We ran r2SCAN shifted to the HSE06 gap on RbAcTa2O7 (space group P4/mmm, tetragonal) and found that its onset of direct absorption at 1 per μm is 5.03 eV, its calculated onset above band gap is 1.10 eV, its onset of direct absorption at 10 per μm is 5.82 eV, its direct absorption at 589 nm is 0.00 per μm and its efficiency of an ideal solar cell 0.5 μm thick by direct absorption is 0.0 %. We ran r2SCAN+U shifted to the HSE06 gap on Na2NiAlF7 (space group Imma) and found that its onset of direct absorption at 1 per μm is 6.72 eV, its calculated onset above band gap is 0.16 eV, its onset of direct absorption at 10 per μm is 7.83 eV, its direct absorption at 589 nm is 0.00 per μm and its efficiency of an ideal solar cell 0.5 μm thick by direct absorption is 0.0 %. We ran r2SCAN shifted to the HSE06 gap on Sr2Zn2O2SeS (space group P3m1, trigonal) and found that its onset of direct absorption at 1 per μm is 3.22 eV, its calculated onset above band gap is 0.12 eV, its onset of direct absorption at 10 per μm is 3.95 eV, its direct absorption at 589 nm is 0.00 per μm and its efficiency of an ideal solar cell 0.5 μm thick by direct absorption is 2.3 %. When monoclinic lead selenate is calculated with r2SCAN shifted to the HSE06 gap, the onset of direct absorption at 1 per μm is 5.09 eV, the calculated onset above band gap is 0.08 eV, the onset of direct absorption at 10 per μm is 5.32 eV, the direct absorption at 589 nm is 0.00 per μm and the efficiency of an ideal solar cell 0.5 μm thick by direct absorption is 0.0 %. We ran r2SCAN shifted to the HSE06 gap on RbCaAsO4 (space group Cmcm, orthorhombic) and found that its onset of direct absorption at 1 per μm is 6.15 eV, its calculated onset above band gap is 0.59 eV, its onset of direct absorption at 10 per μm is 6.78 eV, its direct absorption at 589 nm is 0.00 per μm and its efficiency of an ideal solar cell 0.5 μm thick by direct absorption is 0.0 %. When (NH4)2CdNi(SCN)6 (space group P21/c, monoclinic) is calculated with r2SCAN+rVV10 shifted to the HSE06 gap, the onset of direct absorption at 1 per μm is 4.89 eV, the calculated onset above band gap is 0.55 eV, the onset of direct absorption at 10 per μm is 5.27 eV, the direct absorption at 589 nm is 0.00 per μm and the efficiency of an ideal solar cell 0.5 μm thick by direct absorption is 0.0 %. When LiBaGdS3 (space group C2/m, monoclinic) is calculated with r2SCAN shifted to the HSE06 gap, the onset of direct absorption at 1 per μm is 3.08 eV, the calculated onset above band gap is 0.50 eV, the onset of direct absorption at 10 per μm is 3.70 eV, the direct absorption at 589 nm is 0.00 per μm and the efficiency of an ideal solar cell 0.5 μm thick by direct absorption is 3.6 %. We ran r2SCAN shifted to the HSE06 gap on CsRb2Np3O12 (space group R-3m, rhombohedral) and found that its onset of direct absorption at 1 per μm is 3.27 eV, its calculated onset above band gap is 0.46 eV, its onset of direct absorption at 10 per μm is 3.32 eV, its direct absorption at 589 nm is 0.00 per μm and its efficiency of an ideal solar cell 0.5 μm thick by direct absorption is 3.3 %. When YSeBr (space group Pmmn, orthorhombic) is calculated with r2SCAN+rVV10 shifted to the HSE06 gap, the onset of direct absorption at 1 per μm is 3.80 eV, the calculated onset above band gap is 0.57 eV, the onset of direct absorption at 10 per μm is 3.91 eV, the direct absorption at 589 nm is 0.00 per μm and the efficiency of an ideal solar cell 0.5 μm thick by direct absorption is 0.4 %. We ran r2SCAN+U shifted to the HSE06 gap on LiCoF4 (space group P21/c) and found that its onset of direct absorption at 1 per μm is 4.42 eV, its calculated onset above band gap is 0.01 eV, its onset of direct absorption at 10 per μm is 4.46 eV, its direct absorption at 589 nm is 0.00 per μm and its efficiency of an ideal solar cell 0.5 μm thick by direct absorption is 0.0 %. We ran r2SCAN+rVV10 shifted to the HSE06 gap on C7H6FNO (space group P21/c, monoclinic) and found that its onset of direct absorption at 1 per μm is 4.78 eV, its calculated onset above band gap is 0.07 eV, its onset of direct absorption at 10 per μm is 4.90 eV, its direct absorption at 589 nm is 0.00 per μm and its efficiency of an ideal solar cell 0.5 μm thick by direct absorption is 0.0 %. We ran r2SCAN+U shifted to the HSE06 gap on nickel metaphosphate (space group C2/c, monoclinic) and found that its onset of direct absorption at 1 per μm is 6.06 eV, its calculated onset above band gap is 0.09 eV, its onset of direct absorption at 10 per μm is 6.66 eV, its direct absorption at 589 nm is 0.00 per μm and its efficiency of an ideal solar cell 0.5 μm thick by direct absorption is 0.0 %. When Tl2MnGeCl6 (space group R-3, rhombohedral) is calculated with r2SCAN+U+rVV10 shifted to the HSE06 gap, the onset of direct absorption at 1 per μm is 3.84 eV, the calculated onset above band gap is 0.25 eV, the onset of direct absorption at 10 per μm is 4.17 eV, the direct absorption at 589 nm is 0.00 per μm and the efficiency of an ideal solar cell 0.5 μm thick by direct absorption is 0.3 %. We ran r2SCAN+rVV10 shifted to the HSE06 gap on C11H12O3 (space group P21, monoclinic) and found that its onset of direct absorption at 1 per μm is 5.28 eV, its calculated onset above band gap is 0.04 eV, its onset of direct absorption at 10 per μm is 6.24 eV, its direct absorption at 589 nm is 0.00 per μm and its efficiency of an ideal solar cell 0.5 μm thick by direct absorption is 0.0 %. When Zn2(O2)F4 (space group C2/m, monoclinic) is calculated with r2SCAN+rVV10 shifted to the HSE06 gap, the onset of direct absorption at 1 per μm is 4.77 eV, the calculated onset above band gap is 0.21 eV, the onset of direct absorption at 10 per μm is 5.13 eV, the direct absorption at 589 nm is 0.00 per μm and the efficiency of an ideal solar cell 0.5 μm thick by direct absorption is 0.0 %. When (H3O)Na3(UO2)2(SeO3)4·H2O (space group P-1, triclinic) is calculated with r2SCAN+rVV10 shifted to the HSE06 gap, the onset of direct absorption at 1 per μm is 4.00 eV, the calculated onset above band gap is 0.11 eV, the onset of direct absorption at 10 per μm is 4.20 eV, the direct absorption at 589 nm is 0.00 per μm and the efficiency of an ideal solar cell 0.5 μm thick by direct absorption is 0.0 %.